Calculated properties

r2SCAN run on Zr2RhAu in P4/mmm finished: absorption cross section per unit volume of a small sphere in water from 400 to 700 nm = 23 μm²/μm³, absorption cross section per unit volume of a small sphere in water from 700 to 1350 nm = 3.6 μm²/μm³
r²SCAN+SOC run on ordered Ba0.75Ca0.25F2 in I4/mmm finished: spin splitting of the valence band = 0.00 meV, spin-splitting coefficient αVB = 0.00 eV Å, spin-orbit-induced spin splitting in the conduction band = 0.00 meV, spin-splitting strength α in the conduction band = 0.00 eV Å
r2SCAN run on Ho2CuGe4O12 in P-1 finished: net magnetic moment excluding 4f moments = 1 μB per formula unit, magnetization excluding 4f moments = 0.047 T
r2SCAN run on MgNiGe3 in Cmmm finished: plasma frequency = 4.78 eV, RMS Fermi velocity = 7.63 ×10⁵ m/s, ρ·λ = 17.6 ×10⁻¹⁶ Ω m², lowest free-carrier plasma energy = 2.46 eV, ħω_p (max) = 5.93 eV, ρλ along the most favorable axis = 12.0 ×10⁻¹⁶ Ω m²
r2SCAN run on Bi2CuPtO6 in P2_1/c finished: electron effective mass along b = 2.0 mₑ, electron effective mass along a = 2.0 mₑ
r²SCAN+U run on La2MnVO6 in P2_1/c finished: number of 3d electrons per vanadium atom in filled states = 2.9, occupied V 3d band center relative to the valence band maximum = -3.78 eV, number of 2p electrons per oxygen atom in filled states = 4.9, occupied O 2p band center relative to the valence band maximum = -3.91 eV
r2SCAN run on Y2Rh2Sn3 in C2/m finished: mean atoms-in-molecules (AIM) basin volume for Y = 16.4 Å3, mean atoms-in-molecules (AIM) basin volume for Rh = 23.4 Å3, mean atoms-in-molecules (AIM) basin volume for Sn = 24.0 Å3
r2SCAN run on Ti2Pt2GeSi in Pm finished: me* along [101] = 0.60 mₑ, electron effective mass along b = 0.68 mₑ, me* along [10−1] = 0.69 mₑ
r2SCAN run on L12 FePt3 in Pm-3m finished: R(450 nm) = 70 %, R(550 nm) = 70 %, R(633 nm) = 73 %, R(650 nm) = 73 %
r2SCAN run on Ho3Cu4Sn4 in Immm finished: real dielectric function ε1(633 nm) = 5.1, ε″(633 nm) = 18
r2SCAN run on WPd3Pt12 in P4/mmm finished: mean atoms-in-molecules (AIM) basin volume for W = 12.2 Å3, mean atoms-in-molecules (AIM) basin volume for Pd = 13.7 Å3, mean atoms-in-molecules (AIM) basin volume for Pt = 15.8 Å3
r2SCAN run on ordered Mg0.2Zn0.8Ni in P4/mmm finished: width of the energy range where the principal components of Re ε differ in sign = 0.00 eV, mean imaginary dielectric constant ε₂ due to interband transitions at wavelengths of 800 to 2500 nm = 28
r2SCAN run on CeYCu2O2Te2 in P4mm finished: conduction-band effective mass parallel to the ab plane = 0.92 mₑ
r2SCAN run on Pd8In2As in P4/mmm finished: worst-axis ρ0λ = 26.7 ×10⁻¹⁶ Ω m²
r²SCAN shifted to the HSE06 gap run on Y3Mg2TiS8 in R-3m finished: RI (long-wavelength limit) = 2.23, high-frequency relative permittivity = 4.97, n(589 nm) = 2.41, optical anisotropy Δn in the long-wavelength limit = 0.059, birefringence Δn at 589 nm = 0.159, energy at which direct absorption first reaches 1 per micrometre = 2.36 eV
r2SCAN run on Ca3GaAl3 in C2/m finished: N(EF) = 0.52 per eV per atom
r2SCAN run on LaAg4ZnAl2 in R-3m finished: E_f = -0.18 eV per atom
r2SCAN run on Hg2Mo2O7 in P2/c finished: average electron effective mass = 2.40 mₑ
r²SCAN+rVV10 run on Ba3Al2Sb4 in C2/m finished: L* (CIELAB colour) = 69, CIELAB a* = 1, b* = -2, C* = 3
r2SCAN run on Zr3Cu6Ga5 in Immm finished: absorption cross section per unit volume of a small sphere in water from 400 to 700 nm = 16 μm²/μm³, absorption cross section per unit volume of a small sphere in water from 700 to 1350 nm = 5.6 μm²/μm³
r²SCAN+rVV10 run on NiVTe2 in Pmna finished: size of the spin moment per vanadium atom with spin-orbit interaction included = 1.73 μB
r²SCAN+U run on SrFe(CO3)2 in P-1 finished: average electron effective mass = 3.60 mₑ
HSE06 run on La2S3 in C2/m finished: calculated direct gap Eg^dir = 2.93 eV, calculated E_gap with SO coupling = 2.92 eV; vs experimental value: La2S3 (phase not stated): band gap = 2.77 eV; La2S3 (γ, Th3P4-defect structure, I-43d): optical gap = 2.9 eV
r²SCAN+U run on SrLaVO4 in Cc finished: number of 5d electrons per lanthanum atom in filled states = 1.2, occupied La 5d band center relative to the valence band maximum = -4.30 eV, number of 4f electrons per lanthanum atom in filled states = 0.2, occupied La 4f band center relative to the valence band maximum = -3.42 eV, number of 3d electrons per vanadium atom in filled states = 3.1, occupied V 3d band center relative to the valence band maximum = -2.59 eV